Computed values

At the DFT-r2SCAN level, Chevrel-phase MgMo3Se4 (#2) shows a VB1–VB2 splitting of 0.12 eV. According to DFT-r2SCAN, Ge2MgO5 (#2) has a VB1–VB2 splitting of 0.16 eV. According to r²SCAN+rVV10, C10H14GeN6O4 (#15) has a VB1–VB2 splitting of 0.00 eV. At the r²SCAN+rVV10 level, Na2NdBiTe4 (P2/m) shows a VB1–VB2 splitting of 0.00 eV.